DFT results

We ran HISS on monoclinic trilithium niobate (C2/m) and found that its calculated smallest direct gap is 4.936 eV.